- an isolated pair of neutral Ga and Se atoms, lowest electronic state found, relative to the separate atoms: scalar-relativistic PBE0 (remark: not checked against measurements) V(r = 1.2 Å) 42.54 eV, V(r = 1.3 Å) 26.36 eV, V(r = 1.4 Å) 15.67 eV, V(r = 1.5 Å) 8.558 eV, V(r = 1.6 Å) 3.853 eV, V(r = 1.8 Å) -1.133 eV
- an isolated pair of neutral Mo and Xe atoms, lowest electronic state found, relative to the separate atoms: scalar-relativistic r²SCAN (remark: not checked against measurements) V(r = 0.8 Å) 650.4 eV, V(r = 0.9 Å) 417.7 eV, V(r = 1 Å) 277.3 eV, V(r = 1.1 Å) 187.0 eV, V(r = 1.2 Å) 126.9 eV, V(r = 1.3 Å) 87.61 eV
- pair of neutral Sc and Cr atoms in vacuum, most stable electronic state found, E = 0 for the dissociated atoms: scalar-relativistic PBE0 (remark: not checked against measurements) V(r = 0.5 Å) 966.3 eV, V(r = 0.6 Å) 532.0 eV, V(r = 0.7 Å) 286.8 eV, V(r = 0.8 Å) 164.8 eV, V(r = 0.9 Å) 100.6 eV, V(r = 1 Å) 61.11 eV
- pair of neutral Ru and Ag atoms in vacuum, most stable electronic state found, E = 0 for the dissociated atoms: scalar-relativistic LDA (remark: not checked against measurements) V(r = 0.35 Å) 8211.6 eV, V(r = 0.4 Å) 5622.1 eV, V(r = 0.45 Å) 4004.5 eV, V(r = 0.5 Å) 2953.9 eV, V(r = 0.6 Å) 1685.3 eV, V(r = 0.7 Å) 973.5 eV